First-principles data

Within ωB97M-V/SMD//B3LYP-D4 with no outer waters, [B(C6H6O7)(OH)(H2O)] dissolved in water (tetrahedral, singlet, ligand bound by 1 alcohol O and 1 carboxyl O, protonated at carboxyl O ×2; ligand, in any protonation state: citrate) is found to have an IAO-derived charge on the boron atom of 0.93 e, an intrinsic atomic orbital charge on the citrate ligand of -0.86 e, an IAO charge on the hydroxide ligand of -0.35 e, an aqua ligand charge (IAO) of 0.28 e and a partial charge on the most positive H atom from intrinsic atomic orbital analysis of 0.454 e. Within ωB97M-V/SMD//B3LYP-D4 with no outer waters, [B(OH)4]⁻ dissolved in water (singlet with a tetrahedral ligand arrangement) is found to have an IAO-derived charge on the boron atom of 0.91 e, a mean partial charge per coordinated hydroxide in the intrinsic atomic orbital basis of -0.48 e and a partial charge on the most positive H atom from intrinsic atomic orbital analysis of 0.384 e.